Calculated properties

BiIn(BO3)2 (R-3, no. 148) by HSE06 -> magnetic moment 0.0 μ_B/atom
Cs2La6Ge5Se7 (P1, no. 1) by r²SCAN -> average volume per atom 33 Å³/atom